Relaxed structures from a DFT study of the etch step (*N)2(*NH)SiCl + HCl(g) + H2O(g) → (*N)2SiCl2···*NH2 + H2O(g) (HCl adding across the Si-N back bond (to *NH), with H2O as the proton's relay) on β-Si3N4(0001) with 6.0 Cl and 6.0 NH per nm²

They can include metastable forms, forms that only their symmetry keeps from distorting, and reference structures, such as a clean host or a free molecule. Many lattices were held, and may come from another functional. Learned potentials proposed many of the starting structures, and made any amorphous part.

A slab (10 Cl, 30 H, 60 N, 1 O and 45 Si atoms), relaxed in r2SCAN+rVV10 with the first 60 atoms held:
146
Lattice="13.1581 0 0 -6.5791 11.3953 0 0 0 27.5" pbc="T T F"
H 10.907 0.976 6
H 6.859 1.361 6
H 1.971 1.461 6
H 4.328 4.775 6
H 0.28 5.159 6
H 8.55 5.26 6
H -2.251 8.573 6
H 6.859 8.958 6
H 1.971 9.058 6
H 4.546 1.866 6.36
H -0.657 2.727 6.36
H 9.269 3.005 6.359
H -2.033 5.664 6.36
H 5.922 6.525 6.36
H 2.689 6.803 6.359
H 4.546 9.463 6.36
H -0.657 10.323 6.36
H -3.89 10.602 6.359
N 8.772 0 7.197
Si 10.487 0.212 7.197
Si 7.731 1.379 7.197
Si 1.52 2.207 7.197
N -0.203 2.392 7.197
N 4.609 2.426 7.197
N 8.752 2.779 7.197
N 2.193 3.798 7.197
Si 3.908 4.011 7.197
Si 1.152 5.177 7.197
Si 8.099 6.006 7.197
N -1.97 6.225 7.197
N 6.376 6.191 7.197
N 2.173 6.577 7.197
N -4.386 7.597 7.197
Si -2.672 7.809 7.197
Si 7.731 8.975 7.197
Si 1.52 9.804 7.197
N -0.203 9.989 7.197
N 4.609 10.023 7.197
N -4.406 10.375 7.197
N 4.386 0 8.649
N 10.985 1.02 8.649
N 1.97 1.372 8.649
N 6.783 1.406 8.649
Si 5.059 1.591 8.649
Si -1.152 2.42 8.649
Si 9.251 3.586 8.649
N -2.193 3.799 8.649
N 4.406 4.818 8.649
N 0.203 5.205 8.649
N 8.549 5.171 8.649
Si -1.52 5.389 8.649
Si 5.427 6.218 8.649
Si 2.672 7.384 8.649
N 4.386 7.597 8.649
N -2.173 8.617 8.649
N 1.97 8.969 8.649
N 6.782 9.003 8.649
Si 5.059 9.188 8.649
Si -1.152 10.017 8.649
Si -3.908 11.183 8.649
N 8.772 -0.001 10.103
Si 10.488 0.204 10.097
Si 7.736 1.383 10.097
Si 1.512 2.21 10.095
N -0.214 2.387 10.097
N 4.616 2.419 10.096
N 8.755 2.789 10.097
N 2.193 3.799 10.105
Si 3.909 4.005 10.098
Si 1.157 5.183 10.098
Si 8.092 6.008 10.098
N -1.961 6.217 10.097
N 6.365 6.188 10.097
N 2.176 6.588 10.097
N -4.386 7.597 10.104
Si -2.669 7.802 10.098
Si 7.736 8.981 10.097
Si 1.513 9.805 10.098
N -0.214 9.986 10.096
N 4.62 10.016 10.098
N -4.405 10.387 10.095
N 10.969 1.024 11.549
N 1.982 1.382 11.547
N 6.785 1.388 11.548
N 4.388 4.826 11.549
N 8.565 5.182 11.549
N -2.189 8.623 11.549
N 1.982 8.981 11.55
N 6.787 8.99 11.55
N 4.385 0.001 11.642
Si 5.069 1.588 11.555
Si -1.161 2.411 11.556
Si 9.249 3.596 11.556
N -2.192 3.798 11.647
N 0.207 5.187 11.551
Si -1.509 5.385 11.557
Si 5.419 6.213 11.557
Si 2.67 7.397 11.557
N 4.387 7.599 11.645
Si 5.07 9.186 11.559
Si -1.16 10.011 11.555
Si -3.908 11.193 11.553
N -0.142 2.387 12.922
N 4.577 2.48 12.919
N 8.719 2.725 12.919
N 6.438 6.191 12.921
N -1.997 6.278 12.922
N 2.145 6.524 12.922
N -0.144 9.993 12.919
N 4.583 10.078 12.927
N -4.433 10.324 12.919
Si 10.462 0.217 12.988
Si 7.735 1.354 12.99
Si 1.537 2.227 12.982
Si 3.888 4.02 12.993
Si 1.158 5.157 12.993
Si 8.117 6.021 12.991
Si -2.691 7.815 12.99
Si 7.739 8.954 12.989
Si 1.534 9.816 12.995
N 2.193 3.799 13.06
N -4.384 7.597 13.057
N 2.192 11.394 13.057
H 4.616 1.964 13.79
H -0.593 2.692 13.777
H 9.16 3.002 13.788
H -1.996 5.751 13.787
H 5.98 6.445 13.788
H 2.594 6.797 13.789
H 4.558 9.545 13.79
H -0.602 10.248 13.786
H -3.937 10.557 13.771
Cl 10.956 1.11 14.791
Cl 2.052 1.349 14.793
Cl 6.723 1.352 14.791
Cl 4.39 4.895 14.791
Cl 0.146 5.143 14.794
Cl 8.628 5.147 14.789
Cl -2.196 8.698 14.793
Cl 2.043 8.949 14.789
Cl 6.73 8.953 14.789
H -0.044 0.327 16.232
O 13.017 0.137 17.175
H 5.278 10.302 17.368
H -5.872 11.162 17.442
Cl 4.441 9.29 17.518

A slab (10 Cl, 30 H, 60 N, 1 O and 45 Si atoms), relaxed in r2SCAN+rVV10 with the first 60 atoms held:
146
Lattice="13.1581 0 0 -6.5791 11.3953 0 0 0 27.5" pbc="T T F"
H 10.907 0.976 6
H 6.859 1.361 6
H 1.971 1.461 6
H 4.328 4.775 6
H 0.28 5.159 6
H 8.55 5.26 6
H -2.251 8.573 6
H 6.859 8.958 6
H 1.971 9.058 6
H 4.546 1.866 6.36
H -0.657 2.727 6.36
H 9.269 3.005 6.359
H -2.033 5.664 6.36
H 5.922 6.525 6.36
H 2.689 6.803 6.359
H 4.546 9.463 6.36
H -0.657 10.323 6.36
H -3.89 10.602 6.359
N 8.772 0 7.197
Si 10.487 0.212 7.197
Si 7.731 1.379 7.197
Si 1.52 2.207 7.197
N -0.203 2.392 7.197
N 4.609 2.426 7.197
N 8.752 2.779 7.197
N 2.193 3.798 7.197
Si 3.908 4.011 7.197
Si 1.152 5.177 7.197
Si 8.099 6.006 7.197
N -1.97 6.225 7.197
N 6.376 6.191 7.197
N 2.173 6.577 7.197
N -4.386 7.597 7.197
Si -2.672 7.809 7.197
Si 7.731 8.975 7.197
Si 1.52 9.804 7.197
N -0.203 9.989 7.197
N 4.609 10.023 7.197
N -4.406 10.375 7.197
N 4.386 0 8.649
N 10.985 1.02 8.649
N 1.97 1.372 8.649
N 6.783 1.406 8.649
Si 5.059 1.591 8.649
Si -1.152 2.42 8.649
Si 9.251 3.586 8.649
N -2.193 3.799 8.649
N 4.406 4.818 8.649
N 0.203 5.205 8.649
N 8.549 5.171 8.649
Si -1.52 5.389 8.649
Si 5.427 6.218 8.649
Si 2.672 7.384 8.649
N 4.386 7.597 8.649
N -2.173 8.617 8.649
N 1.97 8.969 8.649
N 6.782 9.003 8.649
Si 5.059 9.188 8.649
Si -1.152 10.017 8.649
Si -3.908 11.183 8.649
N 8.772 -0.001 10.103
Si 10.488 0.205 10.097
Si 7.736 1.383 10.098
Si 1.512 2.209 10.097
N -0.214 2.389 10.096
N 4.617 2.418 10.098
N 8.754 2.789 10.095
N 2.193 3.798 10.107
Si 3.91 4.002 10.096
Si 1.157 5.183 10.097
Si 8.092 6.008 10.098
N -1.96 6.218 10.096
N 6.364 6.186 10.097
N 2.176 6.588 10.097
N -4.385 7.597 10.104
Si -2.669 7.803 10.098
Si 7.736 8.981 10.098
Si 1.512 9.806 10.098
N -0.215 9.984 10.097
N 4.618 10.016 10.097
N -4.404 10.387 10.097
N 10.968 1.027 11.547
N 1.983 1.384 11.549
N 6.786 1.388 11.549
N 4.388 4.824 11.549
N 0.206 5.187 11.549
N 8.559 5.181 11.549
N 1.982 8.98 11.55
N 6.787 8.986 11.549
Si 5.072 1.585 11.558
Si -1.164 2.415 11.552
Si 9.246 3.596 11.555
N -2.195 3.801 11.64
Si -1.512 5.386 11.556
Si 5.419 6.212 11.556
Si 2.67 7.397 11.556
N 4.386 7.598 11.646
N -2.187 8.62 11.551
Si 5.071 9.186 11.557
Si -1.159 10.008 11.558
Si -3.909 11.193 11.557
N -2.193 11.394 11.644
N -0.146 2.401 12.915
N 4.577 2.476 12.924
N 8.724 2.723 12.917
N 6.435 6.188 12.922
N -1.999 6.276 12.923
N 2.143 6.522 12.92
N -0.141 9.989 12.922
N 4.582 10.08 12.92
N -4.435 10.323 12.922
Si 10.464 0.221 12.988
Si 7.735 1.356 12.995
Si 1.53 2.219 12.989
Si 3.885 4.012 12.984
Si 1.158 5.154 12.986
Si 8.115 6.02 12.991
Si -2.693 7.816 12.994
Si 7.737 8.953 12.991
Si 1.537 9.821 12.993
N 8.774 0 13.056
N 2.192 3.796 13.07
N -4.386 7.595 13.057
H 4.602 1.958 13.796
H -0.612 2.632 13.784
H 9.168 2.999 13.786
H -2.029 5.739 13.781
H 5.988 6.493 13.778
H 2.584 6.805 13.787
H 4.585 9.554 13.786
H -0.598 10.258 13.787
H -3.96 10.571 13.782
Cl 10.967 1.104 14.789
Cl 2.023 1.342 14.787
Cl 6.725 1.359 14.785
Cl 4.398 4.896 14.791
Cl 8.625 5.144 14.789
Cl 0.155 5.155 14.802
Cl -2.197 8.698 14.791
Cl 2.052 8.946 14.792
Cl 6.72 8.943 14.788
H 2.594 4.16 16.362
H 1.53 3.469 17.215
O 2.433 3.805 17.246
H 3.531 2.527 17.401
Cl 4.396 1.527 17.471

A slab (10 Cl, 30 H, 60 N, 1 O and 45 Si atoms), relaxed in r2SCAN+rVV10 with the first 60 atoms held:
146
Lattice="13.1581 0 0 -6.5791 11.3953 0 0 0 27.5" pbc="T T F"
H 10.907 0.976 6
H 6.859 1.361 6
H 1.971 1.461 6
H 4.328 4.775 6
H 0.28 5.159 6
H 8.55 5.26 6
H -2.251 8.573 6
H 6.859 8.958 6
H 1.971 9.058 6
H 4.546 1.866 6.36
H -0.657 2.727 6.36
H 9.269 3.005 6.359
H -2.033 5.664 6.36
H 5.922 6.525 6.36
H 2.689 6.803 6.359
H 4.546 9.463 6.36
H -0.657 10.323 6.36
H -3.89 10.602 6.359
N 8.772 0 7.197
Si 10.487 0.212 7.197
Si 7.731 1.379 7.197
Si 1.52 2.207 7.197
N -0.203 2.392 7.197
N 4.609 2.426 7.197
N 8.752 2.779 7.197
N 2.193 3.798 7.197
Si 3.908 4.011 7.197
Si 1.152 5.177 7.197
Si 8.099 6.006 7.197
N -1.97 6.225 7.197
N 6.376 6.191 7.197
N 2.173 6.577 7.197
N -4.386 7.597 7.197
Si -2.672 7.809 7.197
Si 7.731 8.975 7.197
Si 1.52 9.804 7.197
N -0.203 9.989 7.197
N 4.609 10.023 7.197
N -4.406 10.375 7.197
N 4.386 0 8.649
N 10.985 1.02 8.649
N 1.97 1.372 8.649
N 6.783 1.406 8.649
Si 5.059 1.591 8.649
Si -1.152 2.42 8.649
Si 9.251 3.586 8.649
N -2.193 3.799 8.649
N 4.406 4.818 8.649
N 0.203 5.205 8.649
N 8.549 5.171 8.649
Si -1.52 5.389 8.649
Si 5.427 6.218 8.649
Si 2.672 7.384 8.649
N 4.386 7.597 8.649
N -2.173 8.617 8.649
N 1.97 8.969 8.649
N 6.782 9.003 8.649
Si 5.059 9.188 8.649
Si -1.152 10.017 8.649
Si -3.908 11.183 8.649
N 8.772 -0.001 10.103
Si 10.488 0.205 10.097
Si 7.736 1.383 10.097
Si 1.512 2.21 10.096
N -0.214 2.387 10.097
N 4.617 2.418 10.097
N 8.756 2.789 10.097
N 2.192 3.798 10.104
Si 3.909 4.004 10.098
Si 1.157 5.183 10.098
Si 8.092 6.008 10.098
N -1.96 6.217 10.097
N 6.365 6.187 10.097
N 2.175 6.588 10.097
N -4.385 7.597 10.104
Si -2.669 7.802 10.098
Si 7.737 8.98 10.097
Si 1.513 9.805 10.098
N -0.214 9.985 10.097
N 4.619 10.016 10.097
N -4.404 10.387 10.096
N 10.969 1.025 11.549
N 1.983 1.383 11.548
N 6.785 1.388 11.549
N 4.388 4.825 11.549
N 8.563 5.183 11.55
N -2.189 8.622 11.55
N 6.786 8.989 11.548
N 4.386 -0.001 11.645
Si 5.069 1.587 11.556
Si -1.161 2.412 11.556
Si 9.248 3.597 11.557
N -2.192 3.798 11.647
N 0.207 5.187 11.551
Si -1.51 5.387 11.557
Si 5.419 6.212 11.557
Si 2.67 7.396 11.557
N 4.387 7.598 11.645
N 1.983 8.98 11.55
Si 5.071 9.184 11.556
Si -1.159 10.009 11.556
Si -3.908 11.192 11.555
N -0.143 2.387 12.922
N 4.576 2.479 12.919
N 8.721 2.724 12.92
N 6.437 6.191 12.92
N -1.999 6.279 12.922
N 2.144 6.524 12.922
N -0.142 9.989 12.921
N 4.582 10.077 12.921
N -4.437 10.325 12.921
Si 10.464 0.218 12.988
Si 7.735 1.355 12.99
Si 1.536 2.227 12.982
Si 3.887 4.019 12.992
Si 1.157 5.157 12.993
Si 8.116 6.022 12.993
Si -2.693 7.816 12.992
Si 7.735 8.954 12.991
Si 1.537 9.818 12.994
N 8.772 -0.001 13.058
N 2.193 3.799 13.061
N -4.386 7.598 13.058
H 4.609 1.961 13.789
H -0.595 2.684 13.78
H 9.16 3.004 13.789
H -2.002 5.749 13.786
H 5.976 6.444 13.787
H 2.599 6.792 13.787
H 4.562 9.54 13.781
H -0.6 10.248 13.787
H -3.947 10.559 13.776
Cl 10.967 1.095 14.793
Cl 2.053 1.347 14.793
Cl 6.723 1.351 14.79
Cl 4.391 4.893 14.791
Cl 0.145 5.145 14.794
Cl 8.628 5.146 14.79
Cl -2.196 8.698 14.793
Cl 2.05 8.949 14.793
Cl 6.729 8.951 14.793
H -0.006 0.155 16.284
O 13.062 0.147 17.245
H 0.696 0.585 17.575
H 6.363 9.93 17.869
Cl 6.3 8.702 18.337

A slab (10 Cl, 28 H, 60 N and 45 Si atoms), relaxed in r2SCAN+rVV10 with the first 60 atoms held:
143
Lattice="13.1581 0 0 -6.5791 11.3953 0 0 0 27.5" pbc="T T F"
H 10.907 0.976 6
H 6.859 1.361 6
H 1.971 1.461 6
H 4.328 4.775 6
H 0.28 5.159 6
H 8.55 5.26 6
H -2.251 8.573 6
H 6.859 8.958 6
H 1.971 9.058 6
H 4.546 1.866 6.36
H -0.657 2.727 6.36
H 9.269 3.005 6.359
H -2.033 5.664 6.36
H 5.922 6.525 6.36
H 2.689 6.803 6.359
H 4.546 9.463 6.36
H -0.657 10.323 6.36
H -3.89 10.602 6.359
N 8.772 0 7.197
Si 10.487 0.212 7.197
Si 7.731 1.379 7.197
Si 1.52 2.207 7.197
N -0.203 2.392 7.197
N 4.609 2.426 7.197
N 8.752 2.779 7.197
N 2.193 3.798 7.197
Si 3.908 4.011 7.197
Si 1.152 5.177 7.197
Si 8.099 6.006 7.197
N -1.97 6.225 7.197
N 6.376 6.191 7.197
N 2.173 6.577 7.197
N -4.386 7.597 7.197
Si -2.672 7.809 7.197
Si 7.731 8.975 7.197
Si 1.52 9.804 7.197
N -0.203 9.989 7.197
N 4.609 10.023 7.197
N -4.406 10.375 7.197
N 4.386 0 8.649
N 10.985 1.02 8.649
N 1.97 1.372 8.649
N 6.783 1.406 8.649
Si 5.059 1.591 8.649
Si -1.152 2.42 8.649
Si 9.251 3.586 8.649
N -2.193 3.799 8.649
N 4.406 4.818 8.649
N 0.203 5.205 8.649
N 8.549 5.171 8.649
Si -1.52 5.389 8.649
Si 5.427 6.218 8.649
Si 2.672 7.384 8.649
N 4.386 7.597 8.649
N -2.173 8.617 8.649
N 1.97 8.969 8.649
N 6.782 9.003 8.649
Si 5.059 9.188 8.649
Si -1.152 10.017 8.649
Si -3.908 11.183 8.649
Si 10.503 0.197 10.099
Si 7.746 1.364 10.083
N -0.215 2.39 10.1
N 4.612 2.429 10.078
N 8.757 2.777 10.085
N 2.185 3.776 10.123
Si 3.897 4.011 10.094
Si 1.157 5.165 10.098
Si 8.085 6.014 10.094
N -1.952 6.229 10.09
N 6.358 6.186 10.098
N 2.169 6.579 10.092
N -4.389 7.6 10.101
Si -2.672 7.811 10.097
Si 7.737 8.989 10.102
Si 1.512 9.799 10.098
N -0.212 9.988 10.095
N 4.635 10.017 10.107
N -4.399 10.39 10.101
N 2.213 11.384 10.096
Si 1.519 2.18 10.155
N 6.794 1.343 11.513
Si 5.094 1.612 11.525
Si -1.214 2.452 11.493
Si 9.215 3.599 11.538
N 4.315 4.869 11.532
N 8.55 5.18 11.536
Si -1.512 5.407 11.546
Si 2.679 7.384 11.547
N -2.183 8.624 11.542
N 1.968 8.958 11.546
N 4.39 0.029 11.632
N 10.995 1.025 11.57
N 1.913 1.335 11.65
N 10.934 3.825 11.612
N 0.206 5.147 11.562
Si 5.403 6.208 11.555
N 6.798 8.999 11.564
Si 5.081 9.196 11.578
Si -1.169 10.025 11.552
Si -3.9 11.175 11.58
N 4.391 7.611 11.651
N 4.775 2.613 12.842
N 8.691 2.717 12.889
N 6.427 6.152 12.912
N -1.991 6.285 12.913
N 2.17 6.491 12.908
N -0.167 9.973 12.925
N 4.575 10.094 12.943
N -4.316 10.22 12.925
Si 10.415 0.216 12.997
Si 7.714 1.34 12.967
N -0.247 2.582 12.982
Si 3.862 4.016 12.978
Si 1.199 5.123 12.987
Si 8.104 5.997 12.986
N 8.777 7.558 13.049
Si -2.696 7.824 12.988
Si 7.758 8.922 13.002
Si 1.508 9.796 12.982
N 2.159 11.369 13.005
N 2.156 3.704 13.116
Si 1.587 2.031 13.253
H -0.44 3.497 13.393
H -0.724 1.971 13.661
H 4.79 2.091 13.713
H 9.096 3.015 13.767
H -2.016 5.758 13.777
H 5.965 6.392 13.781
H 2.639 6.748 13.769
H 4.574 9.558 13.803
H -0.623 10.248 13.789
H -3.914 10.551 13.798
Cl 0.511 0.531 14.466
Cl 10.675 1.209 14.803
Cl 6.746 1.321 14.783
Cl 3.109 1.509 14.828
Cl 4.339 4.947 14.77
Cl 8.627 5.114 14.781
Cl 0.154 5.187 14.786
Cl -2.184 8.648 14.809
Cl 6.697 8.788 14.771
Cl 2.036 8.928 14.778

A slab (10 Cl, 28 H, 60 N and 45 Si atoms), relaxed in r2SCAN+rVV10 with the first 60 atoms held:
143
Lattice="13.1581 0 0 -6.5791 11.3953 0 0 0 27.5" pbc="T T F"
H 10.907 0.976 6
H 6.859 1.361 6
H 1.971 1.461 6
H 4.328 4.775 6
H 0.28 5.159 6
H 8.55 5.26 6
H -2.251 8.573 6
H 6.859 8.958 6
H 1.971 9.058 6
H 4.546 1.866 6.36
H -0.657 2.727 6.36
H 9.269 3.005 6.359
H -2.033 5.664 6.36
H 5.922 6.525 6.36
H 2.689 6.803 6.359
H 4.546 9.463 6.36
H -0.657 10.323 6.36
H -3.89 10.602 6.359
N 8.772 0 7.197
Si 10.487 0.212 7.197
Si 7.731 1.379 7.197
Si 1.52 2.207 7.197
N -0.203 2.392 7.197
N 4.609 2.426 7.197
N 8.752 2.779 7.197
N 2.193 3.798 7.197
Si 3.908 4.011 7.197
Si 1.152 5.177 7.197
Si 8.099 6.006 7.197
N -1.97 6.225 7.197
N 6.376 6.191 7.197
N 2.173 6.577 7.197
N -4.386 7.597 7.197
Si -2.672 7.809 7.197
Si 7.731 8.975 7.197
Si 1.52 9.804 7.197
N -0.203 9.989 7.197
N 4.609 10.023 7.197
N -4.406 10.375 7.197
N 4.386 0 8.649
N 10.985 1.02 8.649
N 1.97 1.372 8.649
N 6.783 1.406 8.649
Si 5.059 1.591 8.649
Si -1.152 2.42 8.649
Si 9.251 3.586 8.649
N -2.193 3.799 8.649
N 4.406 4.818 8.649
N 0.203 5.205 8.649
N 8.549 5.171 8.649
Si -1.52 5.389 8.649
Si 5.427 6.218 8.649
Si 2.672 7.384 8.649
N 4.386 7.597 8.649
N -2.173 8.617 8.649
N 1.97 8.969 8.649
N 6.782 9.003 8.649
Si 5.059 9.188 8.649
Si -1.152 10.017 8.649
Si -3.908 11.183 8.649
Si 10.487 0.195 10.086
Si 7.742 1.369 10.088
N -0.209 2.382 10.092
N 4.617 2.433 10.084
N 8.764 2.777 10.092
N 2.19 3.781 10.12
Si 3.9 4.013 10.093
Si 1.158 5.163 10.1
Si 8.092 6.011 10.095
N -1.946 6.222 10.1
N 6.367 6.188 10.091
N 2.159 6.583 10.09
N -4.384 7.599 10.102
Si -2.669 7.807 10.099
Si 7.739 8.989 10.097
Si 1.504 9.798 10.098
N -0.22 9.985 10.098
N 4.621 10.017 10.093
N -4.414 10.405 10.108
N 2.199 11.383 10.094
Si 1.527 2.183 10.165
N 10.973 1.014 11.55
N 6.795 1.349 11.525
Si 5.088 1.619 11.539
Si -1.198 2.415 11.487
N 4.326 4.892 11.515
N 8.561 5.172 11.54
Si 5.411 6.227 11.54
Si 2.669 7.387 11.544
N -2.205 8.637 11.546
N 1.962 8.964 11.548
N 6.773 8.961 11.535
Si 5.068 9.185 11.548
N 4.379 0.032 11.63
Si 9.239 3.591 11.55
N -2.192 3.802 11.645
N 0.216 5.126 11.57
Si -1.5 5.394 11.558
N 4.379 7.61 11.634
Si -1.181 10.033 11.553
Si -3.923 11.205 11.59
N 1.947 1.385 11.676
N 4.815 2.662 12.848
N 8.726 2.7 12.904
N 6.428 6.175 12.903
N -2.01 6.285 12.907
N 2.167 6.506 12.907
N -0.177 9.981 12.926
N 4.584 10.083 12.912
N -4.47 10.275 12.913
Si 10.411 0.194 12.974
Si 7.723 1.341 12.974
N -0.188 2.331 12.952
Si 3.909 4.069 12.974
Si 1.192 5.139 13.005
Si 8.105 6 12.986
Si -2.708 7.823 12.986
Si 7.711 8.911 12.981
Si 1.496 9.793 12.987
N 2.158 11.365 13.025
N 2.216 3.764 13.135
N 8.761 7.57 13.054
Si 1.687 2.136 13.335
H -0.52 1.505 13.467
H -0.497 3.054 13.615
H 4.914 2.177 13.732
H 9.136 2.995 13.782
H -1.994 5.772 13.78
H 5.963 6.398 13.776
H 2.614 6.785 13.773
H 4.582 9.55 13.774
H -0.635 10.258 13.787
H -4.022 10.535 13.786
Cl 3.219 1.027 14.481
Cl 10.879 1.065 14.779
Cl 6.767 1.337 14.8
Cl 4.383 4.962 14.785
Cl 8.611 5.116 14.781
Cl 0.123 5.247 14.757
Cl -2.217 8.68 14.794
Cl 2.027 8.929 14.782
Cl 6.687 8.9 14.775
Cl 0.791 2.119 15.415
